Calculations on the isolated neutral Kr–Pb diatomic system (zero of energy at infinitely separated atoms, lowest electronic state obtained) with scalar-relativistic r2SCAN (remark: not checked against measurements; lacks spin-orbit coupling, which matters here) yield an interaction energy (3 Å apart) of -0.026 eV and an interaction energy (3.25 Å apart) of -0.086 eV. With PBEsol on rescaled r2SCAN geometries, we obtain for cleavage through a sheet of interstitial O in the (0001) plane of Ru (P63/mmc) (3.95 O per nm² or 1 per 4 primitive cells of the plane, neutral cell, cut between atomic planes 2.13 Å apart) (remark: not checked against measurements) a change in the relaxed work of separation per O atom (its segregation energy from the crystal to the new surface, negative if it embrittles) of -4.21 eV, a relative change in the relaxed work of separation (from the pure crystal's) of -43.8 % and a relaxed work of separation (both faces together) of 3.44 J/m². Calculations on the gas-phase dissociation Rh(chd)⁺ → Rh + chd⁺ (chd: 1,3-cyclohexadiene) with ωB97M-V//ωB97X-D3(BJ) (remark: not checked against measurements; unsure, as CCSD(T) disagrees; a ground state's spin is unsure; an atom's spin-orbit lowering may be too small) yield a dissociation energy at 0 K of 4.11 eV. With optB86b-vdW on r2SCAN geometries, we obtain for vacancy-mediated migration of La in Rh (Fm-3m, cubic) (substituting for Rh, as a complex with a vacant Rh site) (remark: not checked against measurements) a migration barrier (in all three dimensions) of 2.01 eV, a top of the highest hop in which the guest moves (above the lowest guest-vacancy pair) of 2.01 eV and a solute-vacancy binding energy (positive if they attract) of 1.15 eV. Calculations on gaseous GaMe2Br (name: bromodimethylgallium) with ωB97X-D3(BJ) yield a Ga-C distance (center to ligand) of 1.953 Å, a Ga-Br distance of 2.310 Å, a Br-Ga-C angle of 114 degrees and a C-Ga-C angle of 133 degrees. With optB88-vdW//rev-vdW-DF2, we obtain for Al(CH3)2Cl adsorbed on Al/Ni-terminated NiAl(110) precovered with 8.5 CO per nm² (0.94 nm² cell) (remark: the same calculation in rev-vdW-DF2 missed its lab check on clean surfaces) an adsorption energy (negative if bound) of -0.76 eV. Calculations on an adatom of O on free-standing puckered monolayer GeSe with DFT-HSE06 (remark: one charge is never the lowest in HSE06 (negative U); an unsure charge correction; such values missed their lab check) yield a transition level above valence band (-1/-2) of 1.19 eV, a transition level below conduction band (-1/-2) of 0.71 eV and a transition level relative to the vacuum level (-1/-2) of -3.92 eV. Calculations on the reaction Si-O + H2 → Si-H + H-O of one molecule with one Si-O bond in organosilicate glass (SiCOH) with CH3/Si = 1/3 (Si30C10O55H30 model) (single reaction site picked for a low TS: breaking bond 1.62 Å, first shell of attacked Si 4 O, first shell of leaving O 2 Si, angle at leaving atom 122°) with r2SCAN+rVV10 (remark: the glass is a bond-switching model) yield a zero-point correction to the energy of the molecule beside the bond before it reacts (relative to the free gas and the empty glass) of 0.02 eV, a zero-point correction to the transition-state energy (relative to the free gas and the empty glass) of 0.11 eV and a zero-point correction to the reaction energy (from the free gas and the empty glass) of 0.25 eV. With transition-state theory on HSE06-D3(BJ)//r2SCAN+rVV10, we obtain for the reaction Mo(PhEt)(PhEt·H)* + H2 → MoH(PhEt)(PhEt·H)* + H* (with that H on an atom that held the fragment) on amorphous SiO2 with 4.1 OH per nm², carrying the product of O-H* + Mo(PhEt)2 → O-Mo(PhEt)(PhEt·H)* (surface cell area 1.45 nm², p = 10 Pa) (remark: not checked against measurements; a by-product's leaving isn't counted; a lower path may exist; a product has no bond to the surface, and might desorb; a structure isn't fully relaxed; one patch of a glass that a learned potential made; other bonds change too; the precursor's own reaction is doubtful; the product can fall back, so it assumes a further step that takes 1 s; the saddle covers only part of the step; the slab has a lower form) a log10 of the net rate per site in s⁻¹, ignoring competing reactions (150 °C) of -8.8, a log10 of the net rate per site in s⁻¹, ignoring competing reactions (250 °C) of -8.9, a log10 of the net rate per site in s⁻¹, ignoring competing reactions (350 °C) of -9.2 and a log10 of the net rate per site in s⁻¹, ignoring competing reactions (450 °C) of -9.4. With PBE0-D3(BJ)//ωB97X-D3(BJ), we obtain for the gas-phase ion-pair process e⁻ + GaCl2(NH2) → GaCl2⁺ + NH2⁻ + e⁻ (remark: not checked against measurements) a thermochemical threshold energy at 0 K of 11.18 eV. With HSEsol, we obtain for the complex formed by substitutional Al on the Zn site and a missing Zn atom (AlZn–VZn) in B4 ZnO (most stable geometry for each charge state) (remark: not checked against measurements) a relaxation volume (charge +1, Fermi level at the valence band top) of 1.0 Å³, a relaxation volume (charge +1, Fermi level at the conduction band bottom) of 3.4 Å³, a slope of the formation energy with tensile biaxial strain in the (001) plane (charge +1, Fermi level at the valence band top) of 5 meV/%, a slope of the formation energy with tensile strain under uniaxial stress along [100] (charge +1, Fermi level at the valence band top, minimum over orientations) of -7 meV/% and a slope of the formation energy with tensile strain under uniaxial stress along [100] (charge +1, Fermi level at the valence band top, maximum over orientations) of 6 meV/%. Calculations on solid C8H12Si (SMILES C=C[Si](C=C)(C=C)C=C) (molecular crystal, space group 61 (Pbca), unit cell of 8 formula units) with PBE0-D4//rev-vdW-DF2 (remark: the same calculation in rev-vdW-DF2 missed its lab check on differences between like compounds; melting and decomposition are ignored) yield a log10 of the vapor pressure in Pa (-75 °C) of -0.4, a log10 of the vapor pressure in Pa (-25 °C) of 2.9, a log10 of the vapor pressure in Pa (25 °C) of 5.1 and a sublimation temperature at a vapor pressure of 1 Torr of 234 K. Calculations on the reaction P-O + NH3 → P-NH2 + H-O of one molecule with one P-O bond in PSG with a cation fraction P/(P + Si) of 1/9 (model Si32P4O74) (minimum encountered when sampling such bonds) with r2SCAN+rVV10 (remark: barely checked against measurements; the glass is a bond-switching model; probably about 0.2 eV too low, to judge by coupled cluster on molecules; a higher saddle may lie on the way) yield a transition-state energy (relative to the free gas and the empty glass) of 1.00 eV. With LDA on r2SCAN+rVV10 geometries, we obtain for a wurtzite ZnO(0001) thin-film capacitor with its top and bottom Ir(111) electrodes shorted together (monodomain ferroelectric 8 cation layers thick, fcc Ir constrained to its in-plane lattice, abrupt interfaces) (remark: not checked against measurements; carriers spilled into the film in r2SCAN+rVV10, so barriers and fields reflect a pinned band edge, not the interface) an out-of-plane electric field in the film (negative if it opposes the polarization) of 4.4 MV/cm. Calculations on Gd-doped wurtzite GaN with Gd on 4.17% of cation sites (stress-free, one Ga46Gd2N48 SQS, homogeneous ferroelectric reversal along the path through the layered-hexagonal nonpolar reference) with DFT (LDA) yield a spontaneous polarization (half the charge switched along c) of 133.6 μC/cm². Calculations on splitting of Mo(CO)3* into co-products Mo(CO)2* and CO* on the (111) face of molybdenum with RPBE//rev-vdW-DF2 yield an activation barrier from the adsorbed reactant of 0.96 eV. With RPBE + dilute-defect thermodynamics, we obtain for AlOs (Pm-3m, cubic) (Al excess of 0.2 at.%) (remark: the same calculation in r2SCAN missed its lab check on diffusion in compounds; uses lower magnetic states in which it wasn't relaxed) an effective activation energy at 300 °C of diffusion by the Al vacancy, formation plus migration of 5.38 eV, an effective activation energy at 300 °C of diffusion by the Os vacancy, formation plus migration of 3.55 eV, an effective activation energy at 300 °C of diffusion by the Al antisite-vacancy pair, formation plus migration of 3.30 eV and an effective activation energy at 300 °C of diffusion by the Os interstitial, formation plus migration of 6.53 eV. With DFT-r2SCAN, we obtain for an O atom (bonded to 3 In; 3.28 Å from the defect) at interstitial H (charge +1; as a hydroxyl; nearest metals In at 2.3 Å, In at 2.6 Å, In at 2.7 Å, In at 2.7 Å and Ga at 3.0 Å) in amorphous In-Ga-Zn oxide (In:Ga:Zn = 2:2:1) (remark: not checked against measurements; a learned potential made the glass; includes a lasting rearrangement of the glass; without the cell's charged background, about 0.2 eV higher per unit of positive charge; with the core hole its sign may differ) an initial-state O 1s binding-energy shift (relative to its element's mean in the defect-free film) of -0.57 eV and an initial-state O 1s binding-energy shift (relative to the same atom without the defect) of 0.06 eV. Calculations on an O atom (bonded to 2 Ga and 1 Zn; 3.26 Å from the defect) at an O vacancy (charge +2; the missing O was bonded to 1 In, 1 Ga and 1 Zn; nearest metals Zn at 1.9 Å, In at 2.2 Å, Ga at 2.5 Å, Ga at 3.2 Å and Ga at 3.3 Å) in underdense amorphous InGaZnO4 of density 4.75 g/cm³ with HSE06 on r2SCAN geometries (remark: such values missed their lab check; a learned potential made the glass) yield a quadrupole coupling C_Q of ¹⁷O of -5.16 MHz. With a collision-limit estimate on ωB97M(2)//PBE0-D3(BJ), we obtain for the gas-phase reaction InCl2(NSi2H6) → InCl2 + NSi2H6 (NSi2H6: disilylamido) (remark: not checked against measurements) a log10 of an upper bound on the high-pressure rate constant in s⁻¹ (200 °C) of -16.4, a log10 of an upper bound on the high-pressure rate constant in s⁻¹ (300 °C) of -10.1 and a log10 of an upper bound on the high-pressure rate constant in s⁻¹ (400 °C) of -5.7. With PBE0-D3(BJ), we obtain for gaseous Si(NMe2)3(NC4H8) (NC4H8: pyrrolidino) a dipole moment of 0.27 D, a HOMO energy of -5.81 eV, a theoretical HOMO-LUMO gap of 5.55 eV, a zero-point energy of 969.6 kJ/mol, a standard entropy at 298 K of 597 J/(mol K) and a harmonic wavenumber of the strongest infrared band of 2974 cm-1. Calculations on an O atom (in C6H15O3Si; bonded to C and Si, and to Si of the surface) of reacted Si(OEt)4 (split into C6H15O3Si (on Si) and C2H5O (on Si)) on bare Si(100) slab with p(2×2) dimer buckling (adsorption density 0.85 nm⁻²) with r2SCAN ΔSCF on r2SCAN+rVV10 geometries (remark: not checked against measurements; other products may be lower) yield a core-level O 1s binding-energy shift (relative to O bonded to C and Si in gaseous Si(OEt)4) of 1.61 eV, an initial-state part of the O 1s shift (relative to O bonded to C and Si in gaseous Si(OEt)4) of 3.82 eV and a final-state (screening) part of the O 1s shift (relative to O bonded to C and Si in gaseous Si(OEt)4) of -2.21 eV. With DFT-r2SCAN, we obtain for Pca2₁ ZrO2 with 12.5% Nd on cation sites, compensated by vacancies on 3.12% of O sites (zero stress, one Zr28Nd4O62 special quasirandom structure (SQS)) (remark: the polar phase is strongly distorted) a mean static permittivity (at fixed strain) of 31.0, a static permittivity along the long axis a (at fixed strain) of 23.5, a static permittivity along b (at fixed strain) of 31.9 and a static permittivity along the polar axis c (at fixed strain) of 37.5. With PBEsol ΔSCF on r2SCAN+rVV10 geometries, we obtain for a P atom (in PH2; bonded to 2 H, and to 3 Co of the surface) of reacted PH3 (split into PH2 (on Co) and H (on Co)) on bare Co(0001) surface (adsorption density 1.19 nm⁻²) (remark: its lab check passed, but had no case like this; other products may be lower) a core-level P 2p3/2 binding energy (from the Fermi level, calibrated to one measured line) of 129.56 eV.